Calculated properties

crystal & theory & remark & result \\
\hline
Zr$_3$AlN(021) [Cmcm]/MgS(100) [Fm$\bar{3}$m] & r²SCAN+rVV10 & this method failed a lab check: work of separation & work of separation 1.28 J/m² \\
TbMg(100) [Pm$\bar{3}$m] on top of La$_2$Si$_2$O$_7$(011) [P2$_1$/c] & r²SCAN+rVV10 with HSE06 band edges & this method failed a lab check: a barrier's change between two metals on one substrate; 4f levels left out & electron barrier 1.67 eV; hole barrier 5.28 eV \\
Pm-3m YbHg(111) on P-3m1 BaMg2As2(0001) & r²SCAN+rVV10 with HSE06 band edges & this method failed a lab check: a barrier's change between two metals on one substrate & electron barrier 0.37 eV; hole barrier 1.20 eV \\
amorphous La$_{0.6}$Ta$_{0.4}$O$_{1.9}$/GaN interface & r2SCAN & a learned potential made the glass & insulator density 6.863 g/cm³; insulator's optical permittivity 4.043 \\
ScRh deposited on InGaP$_2$(001) & r²SCAN with HSE06 band edges & this method failed its lab check & electron barrier 0.58 eV; hole barrier 1.15 eV \\
NdPt$_2$(110) [Fd$\bar{3}$m] on top of K$_2$SnCl$_6$(110) [Fm$\bar{3}$m] & r²SCAN+rVV10 with HSE06 band edges & this method failed a lab check: a barrier's change between two metals on one substrate; 4f levels left out & electron barrier 0.03 eV; hole barrier 3.67 eV \\
Ir$_2$Si deposited on Si(111), with segregated Be & r2SCAN & - & interface energy -0.24 J/m² \\
TiO$_2$(101) (anatase structure) with a CuPd(110) overlayer & r²SCAN+rVV10 & - & spacing 1.82 Å \\
Zr$_5$Pb$_3$ deposited on GaN(0001) & r2SCAN & - & interface energy 0.22 J/m² \\
Cmcm ScGe2(010) on P63/m Si3N4(10-10) & r²SCAN+rVV10 with HSE06 band edges & this method failed a lab check: a barrier's change between two metals on one substrate & electron barrier 3.26 eV; hole barrier 2.53 eV \\
ZrO$_2$(001) [P4$_2$/nmc]/Sc$_4$C$_3$(100) [I$\bar{4}$3d] & r²SCAN+rVV10 & - & work of separation 1.84 J/m²; shortest distance across 2.00 Å; interface dipole 1.29 eV \\
YIr$_2$(100) [Fd$\bar{3}$m] on top of Cu$_2$ZnGeSe$_4$(001) [I$\bar{4}$2m] & r²SCAN+rVV10 with HSE06 band edges & this method failed a lab check: a barrier's change between two metals on one substrate & electron barrier 0.11 eV; hole barrier 0.68 eV \\